First-principles data

wurtzite ZnO [P63mc], Ga on Zn's site next to a vacancy of Zn, in the lowest form on its migration path
functional: HSE06 hybrid DFT
remark: a rival form or path lies close; not checked against measurements
lowest principal value of the elastic dipole tensor for q = -1, E_F = E_VBM (positive = expansive): -0.2 eV
median eigenvalue of P_ij for q = -1 and E_F = E_v (positive = lattice expansion): 0.4 eV
P_1 in the -1 charge state for E_F = E_v (elastic dipole principal values ordered P_1 ≥ P_2 ≥ P_3, positive for dilatation of the crystal): 1.3 eV

low-density non-crystalline InGaZnO4 (mass density 4.75 g/cm³), In atom (neighbours O at 2.05, 2.06, 2.08, 2.15 and 2.24 Å; nearest metal Ga at 2.78 Å), defect-free, quenched sample 5
functional: HSE06 ΔSCF on r2SCAN geometries
remark: not checked against measurements; a learned potential made the glass
ΔE_B(In 3d) with respect to the pristine-film In average: 0.18 eV

AsGa, bismuth substituting for gallium (Bi_Ga)
functional: DD-RSH-CAM
remark: spin-orbit coupling matters here, and is left out
(+/2+) CTL above the VBM: 0.42 eV
(+/2+) CTL below the CBM: 1.15 eV
(0/+) CTL above the VBM: 0.83 eV
(0/+) CTL below the CBM: 0.74 eV

Ni + Lu system (two neutral atoms in free space), lowest electronic state found, spin-unrestricted
functional: scalar-relativistic r2SCAN
number of unpaired electrons (n_α − n_β) at r = 0.3 Å: 5
number of unpaired electrons (n_α − n_β) at r = 0.35 Å: 5
number of unpaired electrons (n_α − n_β) at r = 0.4 Å: 5
number of unpaired electrons (n_α − n_β) at r = 0.45 Å: 3
number of unpaired electrons (n_α − n_β) at r = 0.5 Å: 3
number of unpaired electrons (n_α − n_β) at r = 0.6 Å: 3

non-crystalline In–Ga–Zn oxide with [In]:[Ga]:[Zn] = 1:2:1, O atom (bonded to 1 In and 2 Zn; to 2 In and 1 Zn without the defect; 3.48 Å from the defect) at an O vacancy holding one H (charge -1; as H on metal; the missing O was bonded to 1 Ga and 3 Zn; nearest metals Zn at 1.7 Å, Zn at 1.8 Å, Zn at 2.3 Å, Ga at 2.8 Å and In at 3.5 Å)
functional: r2SCAN meta-GGA
remark: such values missed their lab check; a learned potential made the glass; metals trap two of the electrons, and in HSE06 such forms are almost never as stable as charge +1
NQCC C_Q for ¹⁷O: 5.68 MHz
asymmetry parameter η of the electric field gradient tensor: 0.61

reaction NiCl2(g) → Ni(s) + Cl2(g)
functional: ωB97M(2) with measured sublimation enthalpies
remark: the same calculation in ωB97M-V missed its lab check
enthalpy of reaction at 298 K: 0.96 eV

amorphous Si3N4 with 4.3 NH2 and 4.3 NH per nm², MoO2Cl2 adsorbed on a full inhibitor layer of acetic acid (bound by AcOH + NH2* → C2H3O2* + NH3; 4.3 per nm²), 1.16 nm² cell, gas at 10 Pa
functional: transition-state theory on rev-vdW-DF2//r2SCAN+rVV10
remark: not checked against measurements; one patch of a glass that a learned potential made; the slab has a lower form; with estimated vibrations
log10 of the equilibrium fractional coverage by the intact molecule at 400 °C, ignoring reactions: -7.2

Si, zirconium interstitial (Zr_i), in its lowest form at each charge
functional: HSE06 hybrid DFT
remark: the spin is unsure
change in defect formation energy at -1.5% volumetric strain under hydrostatic deformation, charge state 0: 122 meV
change in defect formation energy at +1.5% volumetric strain under hydrostatic deformation, charge state 0: -117 meV
formation energy relative to the unstrained crystal at -2% biaxial strain in the (001) plane, most stable orientation, defect charge 0: 164 meV
formation energy relative to the unstrained crystal at +2% biaxial strain in the (001) plane, most stable orientation, defect charge 0: -256 meV
formation enthalpy change of the defect in charge state 0 with uniaxial loading along [110] to -1% strain, preferred orientation: 36 meV
formation enthalpy change of the defect in charge state 0 with uniaxial loading along [110] to +1% strain, preferred orientation: -58 meV

free-standing monolayer 2H-WS2 with V replacing W beside a missing S atom
functional: dielectric-dependent range-separated hybrid r2SCAN
remark: such values missed their lab check
(0/+) CTL above the VBM: 0.12 eV
(0/+) CTL below the CBM: 2.81 eV
vacuum-aligned ε(+1/0): -6.31 eV
(−/0) CTL above the VBM: 1.13 eV
(−/0) CTL below the CBM: 1.80 eV
vacuum-aligned ε(0/-1): -5.30 eV

C-substituted RuAl(100) (Al-terminated, one Al → C, site depth 5.8 Å), C relaxes off the site
functional: RPBE on rescaled rev-vdW-DF2 geometries
remark: the same calculation in rev-vdW-DF2 missed its lab check on pure metals
formation energy of substitutional C at the Al site with respect to CH4(g) − 2 H2(g) and Al(s): 5.11 eV

MgO, sulfur substituting for oxygen (S_O), net spin 0 μB at charge +2 and 1 μB at charge +1
functional: HSE06 hybrid DFT
remark: such values missed their lab check
relaxation energy in charge state +1, from the equilibrium geometry of charge state +2: 3.57 eV

dried amorphous SiO2, with strained, exposed Si and 1.4 free OH per nm², C atom (in CH3; bonded to 3 H, and to Si of the surface) of reacted GaMe3 (split into C2H6Ga (on O) and CH3 (on Si)), coverage 0.69 per nm²
functional: PBEsol ΔSCF on r2SCAN+rVV10 geometries
remark: not checked against measurements; one small patch, and a learned potential made the glass; the surface is metastable, as it has a lower form; other products may be lower
C 1s core-level shift relative to C bonded to 3 H and Ga in gas-phase GaMe3: 0.62 eV